Simulation summary

hexagonal diamond silicon (P6_3/mmc, #194)
functional: r2SCAN
temperature derivative of the conduction band minimum energy at 300 K without thermal expansion: -0.11 meV/K
zero-point renormalization of the conduction band minimum at fixed lattice parameters: -28 meV
electron–phonon renormalisation of the conduction band minimum at 300 K with fixed lattice parameters: -47 meV

CrGeSe3 (R-3, #148)
functional: r2SCAN+rVV10
one-dimensional rms displacement of Cr atoms at 298 K: 0.091 Å
one-dimensional rms displacement of Ge atoms at 298 K: 0.097 Å
one-dimensional rms displacement of Se atoms at 298 K: 0.096 Å

BiCu2O2(AsO4) (Pnma)
functional: r2SCAN and HSE06
strongest IR peak position: 708 cm⁻¹
intensity of the strongest infrared line: 993 km/mol
sum of infrared (IR) band intensities: 6215 km/mol
highest LO frequency of the IR-active modes: 905 cm⁻¹

NiSeO4 (Cmcm)
functional: r2SCAN+U
one-dimensional rms displacement of Ni atoms at 298 K: 0.075 Å
one-dimensional rms displacement of Se atoms at 298 K: 0.067 Å
one-dimensional rms displacement of O atoms at 298 K: 0.088 Å

Sr3GeO5 (P4/ncc, #130), valence-band holes
functional: HSE06+SOC
maximum S²σ/τ at 300 K: 45 ×10¹⁰ W/(m K² s)
maximum S²σ/τ at 600 K: 58 ×10¹⁰ W/(m K² s)
maximum S²σ/τ at 900 K: 61 ×10¹⁰ W/(m K² s)

Mn2AlSi (I4/mmm, #139)
functional: r2SCAN
one-dimensional rms displacement of Mn atoms at 0 K: 0.041 Å
one-dimensional rms displacement of Al atoms at 0 K: 0.048 Å
one-dimensional rms displacement of Si atoms at 0 K: 0.048 Å

Bi10Mo3O24 (C2, #5), valence-band holes
functional: r2SCAN+SOC
remark: The holes are so heavy that they may hop rather than move in bands, which the calculation assumes
Seebeck coefficient (1e+18 cm⁻³ doping, 300 K): 729 uV/K
Seebeck coefficient (1e+19 cm⁻³ doping, 300 K): 531 uV/K
Seebeck coefficient (1e+20 cm⁻³ doping, 300 K): 332 uV/K
Seebeck coefficient (1e+21 cm⁻³ doping, 300 K): 130 uV/K

La5GaSe8 (I-4, #82)
functional: r2SCAN+rVV10
one-dimensional rms displacement of La atoms at 298 K: 0.091 Å
one-dimensional rms displacement of Ga atoms at 298 K: 0.190 Å
one-dimensional rms displacement of Se atoms at 298 K: 0.097 Å